Calculated properties

With DFT (r2SCAN), we obtain for Al2 Au4 Cu1 Zn1 (#166) a D(EF) with spin-orbit interaction of 0.22 per eV per atom.
With DFT (r2SCAN), we obtain for Ba2 O6 Sr1 W1 (#225) a ⟨V_Bader⟩(Ba) of 24.5 Å^3, a ⟨V_Bader⟩(Sr) of 14.8 Å^3, a ⟨V_Bader⟩(W) of 8.4 Å^3 and a ⟨V_Bader⟩(O) of 14.6 Å^3.
With DFT (r2SCAN), we obtain for Bi1 Pd2 Pt5 (#55) an interband part of Im ε(ω) at a photon energy of 0.5 eV of 141, an interband part of Im ε(ω) at a photon energy of 0.75 eV of 89, an interband part of Im ε(ω) at a photon energy of 1 eV of 59, an interband part of Im ε(ω) at a photon energy of 1.25 eV of 45, an interband part of Im ε(ω) at a photon energy of 1.5 eV of 38 and an interband part of Im ε(ω) at a photon energy of 2 eV of 24.
With DFT (r2SCAN), we obtain for NaLi2Sb3S6 (C2/m) a Vzz(Na) of 0.86 ×10²¹ V/m², a quadrupole asymmetry parameter for sodium of 0.28, a magnitude of the Na quadrupole coupling constant of 2.16 MHz, a Na NQR frequency ν_NQR (highest line) of 1.09 MHz, a Vzz(Li) of -0.07 ×10²¹ V/m² and a quadrupole asymmetry parameter for lithium of 0.68.